- Si (space group Fd$\bar{3}$m), Si knock-on, E$_{PKA}$ = 24.8 eV, one run, T = 0 K, 144 atoms, CN = 4 (Si), initial velocity along [0.33 0.32 1], 30° off the PKA→bonded neighbor vector, impact parameter b = 1.2 Å to Si 2.0 Å ahead: r2SCAN molecular dynamics time of the highest potential energy 104.7 fs, distance of the struck atom from its site (at the highest potential energy) 4.51 Å, closest Si-Si approach in the cell 1.65 Å